DFT-r2SCAN gives NbNi9Cu2 in P4/mmm a lattice parameter a of 3.567 angstrom and a unit-cell parameter c of 10.53 angstrom.